Calculated properties

Hf$_{3}$Zr$_{3}$CN$_{5}$ [Pmm2] was studied in DFT (r2SCAN), where its density of states N(E) averaged over approximately E$_{F}$ ± 0.4 eV equals 0.263 states/eV per atom. Within DFT (r2SCAN), the (100) surface of Mg5S4Se [I4/mmm] (5.6 Å film) is found to have a calculated minimum vertical band gap of 0.506 eV. La$_{3}$PdAl$_{3}$Si$_{2}$ [P31m] was studied in optB86b-vdW, where its density of states N(E) averaged over approximately E$_{F}$ ± 0.4 eV equals 0.493 states/eV per atom. Within rMS-RPBEl, a neutral $\mathrm{P_{i}}$ center in Al$_{2}$NP [P-4m2] (pure-element reservoirs, 32-atom supercell) (remark: doubtful: it includes the strain energy of another functional's geometry) is found to have a ΔE$_{f}$ of 2.2 eV. A $\mathrm{Ni_{Co}}$ center in ScCo$_{2}$ZnGe$_{2}$ [P-3m1] (substituted fraction x = 1/12) was studied in r2SCAN-L, where its density of states N(E) averaged over approximately E$_{F}$ ± 0.4 eV equals 0.657 states/eV per atom. The (10-10) surface of Hf3Cu4Si2 [P-62m] (10.8 Å film) was studied in r2SCAN+SOC, where its density of states N(E) averaged over approximately E$_{F}$ ± 0.2 eV equals 0.528 states/eV per atom. NbV$_{5}$ [P2/m] was studied in hybrid DFT (HSE06), where its calculated bandgap energy equals 0.0 eV. A $\mathrm{Zr_{Ti}}$ center (next to 4 Co, 6 Ti and 4 W) in Ti$_{4}$WCo$_{3}$ [P4/mmm] (substituted fraction x = 1/16) was studied in PET-OMat-S (machine-learned potential), where its substitutional energy equals 0.6 eV.